AlCl₃ adsorbed on the clean adatom–rest-atom reconstructed Si(111)-(2×2) surface, coverage 0.65 × 10¹⁴ cm⁻², molecular state by r2SCAN+rVV10 (remark: this method missed its lab check; counts from the monomer, though the vapour can be largely dimers) → adsorption energy (negative if bound) -1.94 eV
an isolated pair of neutral Mg and W atoms, lowest electronic state found, spin-unrestricted by scalar-relativistic ωB97M-V (remark: unlike r2SCAN's) → net number of unpaired electrons at 0.5 Å 2
Si-H bond cleavage in SiH(SiH₃)₂-H (Si cluster model) by aqueous F⁻, extra explicit waters: 3, etchant: 1 M, mechanism: associative by ωB97M-V/C-PCM//B3LYP-D4 (remark: this method missed its lab check) → Gibbs free energy of association of the separated reactants into the reactant complex at 25 °C 41.8 kJ/mol, free energy of the Si–F bond-forming transition state TS1 relative to the isolated reactants at 25 °C 62.9 kJ/mol, free energy ΔG of the reaction intermediate referenced to infinitely separated reactants (adduct, 25 °C) 51.1 kJ/mol, Gibbs free energy ΔG at 25 °C of the second transition state, in which the Si–H bond breaks and hydrogen is transferred, referenced to infinitely separated reactants 114.9 kJ/mol, G(product complex) − G(separated reactants) at 25 °C -16.6 kJ/mol
one Ar atom on free-standing monolayer 1H-MoS2 with one Mo vacancy, activated complex for permeation by r2SCAN+rVV10 → largest shift in position of a sheet atom 0.43 Å, energy cost of deforming the sheet 1.72 eV, magnetic moment from the integrated net spin density 0.00 μB
RuH(PF₃)₃* dissociation to Ru(PF₃)₃* + H* at the (0001) surface of ruthenium by optB88-vdW//rev-vdW-DF2 (remark: this method puts whole depositions too far uphill) → energy change of the surface reaction, each species adsorbed on its own -0.15 eV
a shorted capacitor of wurtzite Al0.67Sc0.33N (0001) on Pt(111) and under Ti-ended TiN(111), 8 cation planes thick, ordered alloy with zigzag chains of the rarer cation, fcc Pt and rock-salt TiN strained to fit the film, abrupt single-domain model by PBEsol on r2SCAN+rVV10 geometries (remark: not checked against measurements; the top electrode is strained by up to 5.6%; such voltages were far off in lab checks, mostly with the wrong sign) → (φ_n^top − φ_n^bottom)/e at zero displacement field -0.73 V
amorphous In-Ga-Zn oxide (In:Ga:Zn = 3:1:1), O atom (bonded to 3 In and 1 Ga at 1.99 to 2.24 Å), defect-free, quenched sample 4 by r2SCAN with semicore states (remark: such values missed their lab check; a learned potential made the glass) → ¹⁷O QCC (C_Q) -1.34 MHz
reaction Ir(acac)(CO)2* → Ir(CH3C(O)CC(CH3)O)(CO)2* + H* on Ir(211), acac: acetylacetonate by optB88-vdW//rev-vdW-DF2 (remark: the same calculation in rev-vdW-DF2 missed its lab check) → intrinsic activation energy of the surface step, from the adsorbed reactant 1.12 eV, apparent activation energy relative to the gas-phase reactant -3.12 eV
rutile SnO2 [P42/mnm], Sb on Sn's site, charge +1, atom: O with 1 Sb at 2.00 Å and 2 Sn at 2.11 Å, 2.0 Å from the defect by HSE06 ΔSCF on r2SCAN geometries (remark: such values missed their lab check) → O 1s XPS chemical shift relative to the defect-free host 0.78 eV
alpha-Al2O3 [R-3c], Au on Al's site, in its lowest form at each charge by DFT-HSE06 (remark: the supercell may bias an open shell's anisotropy; not checked against measurements) → lowest eigenvalue of the elastic dipole tensor in charge state 0 (positive for lattice expansion) 16.0 eV, intermediate principal elastic dipole component, charge 0 (sign convention: positive = expansive) 18.4 eV, highest principal component of the elastic dipole tensor, P_max (charge state 0, positive for expansion of the host) 18.4 eV
a-InGaO (In:Ga = 3:1), O atom (bonded to 2 In and 2 Ga; to 1 In and 2 Ga without the defect; 3.51 Å from the defect) at an O vacancy holding one H (charge +1; as H on metal; the missing O was bonded to 1 In and 2 Ga; nearest metals Ga at 1.8 Å, Ga at 2.2 Å, In at 2.3 Å, In at 3.2 Å and Ga at 3.2 Å) by LAK on r2SCAN geometries (remark: such values missed their lab check; a learned potential made the glass) → ¹⁷O QCC (C_Q) -2.61 MHz
a-In–Ga–Zn–O with cation ratio In:Ga:Zn = 1:2:1, H atom (neighbours Zn at 1.64 Å (which has 3 O), Zn at 1.69 Å (3 O); nearest O at 2.91 and 2.92 Å) at an O vacancy holding two H (charge 0; as two H on metals; the missing O was bonded to 1 Ga and 3 Zn; nearest metals Zn at 1.7 Å, Zn at 1.9 Å, Zn at 1.9 Å, Ga at 2.4 Å and In at 3.5 Å) by DFT-r2SCAN (remark: such values missed their lab check, which had only other elements; a learned potential made the glass; includes a lasting rearrangement of the glass) → nuclear quadrupole coupling constant C_Q of ²H 0.060 MHz, EFG tensor asymmetry 0.47
the fcc Cu(111) / 4 atomic planes of hcp Re(0001) / fcc Cu(111) junction, listed from the bottom up, matched at 16:13:16 surface cells, strained by up to 1.1%, each crystal's close-packed rows turned from the last one's by 14° then 14°, the two leads aligned by DFT-r2SCAN (remark: an idealized interface) → out-of-plane separation Δz between adjacent Re and lower Cu layers 2.30 Å, minimum Cu-Re distance between the bottom Cu layer and the Re layer 2.51 Å
the gas-phase reaction ZrF4(PH3) → ZrF4 + PH3 by a collision-limit estimate on ωB97M-V//PBE0-D3(BJ) (remark: not checked against measurements; at the collision or kT/h limit) → log10 of an upper bound on the high-pressure rate constant in s⁻¹ at 300 °C 13.1
tetragonal HfAu [P4/nmm], crystal structure from r2SCAN by LAK + Boltzmann transport with a constant relaxation time (remark: the same calculation in r2SCAN missed its lab check on Hall coefficients for a constant mean free path; a component's sign depends on the scattering that is assumed) → normal Hall coefficient at 295 K (low field along a, negative for n-type conduction) -0.387 ×10⁻¹⁰ m³/C, normal Hall coefficient at 295 K in a weak magnetic field parallel to c (negative for n-type conduction) 2.15 ×10⁻¹⁰ m³/C, low-field ordinary Hall constant at 295 K, averaged over field directions (positive if hole-like) 0.458 ×10⁻¹⁰ m³/C
rutile polymorph of TiO₂, (110) film strained 25% of the way to the lattice of MoO2, space group Imma, the ideal rutile cell's axes a ≤ b by DFT (LDA) (remark: not checked against measurements) → unit-cell dimension a 4.593 Å, cell length b 4.593 Å, unit-cell edge length c 2.879 Å, unit-cell volume per formula unit (V/Z) 30.37 Å3, max. cell-angle deviation from 90° 0.6 °